First-principles data

crystal & system & functional & remark & ΔΔE_ads vs. clean surface (positive = weaker binding) [eV] \\
\hline
SiH3SiH2SiH2 adsorbed on Si-terminated tetragonal MoSi2(112) precovered with 3.6 (Cp) per nm² & 1.65 nm² of surface per periodic cell & optB88-vdW//rev-vdW-DF2 & the same calculation in rev-vdW-DF2 missed its lab check on clean surfaces; the layer rearranges into a higher form than its reference, and a lower one may exist; the search may have missed a lower arrangement of the layer; the clean surface's cell may differ in width & 0.89 \\